Formula; Space group; Functional; Result
RbKSeS; P3m1; r2SCAN + spin-orbit coupling; "valence-band spin splitting Δv 0.00 meV; CB spin splitting 1 meV"
fluor-topaz (Al2SiO4F2); -; r2SCAN + spin-orbit coupling; "valence-band spin splitting Δv 0.00 meV; valence-band spin-splitting coefficient α 0.00 eV Å; CB spin splitting 0.00 meV; k-linear conduction-band spin-splitting coefficient 0.00 eV Å"
Na3HBrCl; P21/m; r2SCAN + spin-orbit coupling; "valence-band spin splitting Δv 0.00 meV; valence-band spin-splitting coefficient α 0.00 eV Å; CB spin splitting 0.00 meV; k-linear conduction-band spin-splitting coefficient 0.00 eV Å"
Rb2Y2Te3S; P3m1; r2SCAN + spin-orbit coupling; "valence-band spin splitting Δv 0.00 meV; CB spin splitting 0.00 meV"
MgAu2F12; P-4m2; r2SCAN + spin-orbit coupling; "valence-band spin splitting Δv 0.00 meV; CB spin splitting 0.00 meV"
C13H14N6O6; P-1; r2SCAN + spin-orbit coupling; "valence-band spin splitting Δv 0.00 meV; valence-band spin-splitting coefficient α 0.00 eV Å; CB spin splitting 0.00 meV; k-linear conduction-band spin-splitting coefficient 0.00 eV Å"
BaYAuTeSe2; Cmcm; r2SCAN + spin-orbit coupling; "valence-band spin splitting Δv 0.00 meV; valence-band spin-splitting coefficient α 0.00 eV Å; CB spin splitting 0.00 meV; k-linear conduction-band spin-splitting coefficient 0.00 eV Å"
C6H2O2N2Cl2; P-1; r2SCAN + spin-orbit coupling; "valence-band spin splitting Δv 0.00 meV; valence-band spin-splitting coefficient α 0.00 eV Å; CB spin splitting 0.00 meV; k-linear conduction-band spin-splitting coefficient 0.00 eV Å"
C7H12Cl3NO4; P-1; r2SCAN + spin-orbit coupling; "valence-band spin splitting Δv 0.00 meV; valence-band spin-splitting coefficient α 0.00 eV Å; CB spin splitting 0.00 meV; k-linear conduction-band spin-splitting coefficient 0.00 eV Å"
C20H16Cl2O4; P-1; r2SCAN + spin-orbit coupling; "valence-band spin splitting Δv 0.00 meV; valence-band spin-splitting coefficient α 0.00 eV Å; CB spin splitting 0.00 meV; k-linear conduction-band spin-splitting coefficient 0.00 eV Å"
SbOF3; P21/c; r2SCAN + spin-orbit coupling; "valence-band spin splitting Δv 0.00 meV; valence-band spin-splitting coefficient α 0.00 eV Å; CB spin splitting 0.00 meV; k-linear conduction-band spin-splitting coefficient 0.00 eV Å"
Ba4CuInS6; P21/c; r2SCAN + spin-orbit coupling; "valence-band spin splitting Δv 0.00 meV; valence-band spin-splitting coefficient α 0.00 eV Å; CB spin splitting 0.00 meV; k-linear conduction-band spin-splitting coefficient 0.00 eV Å"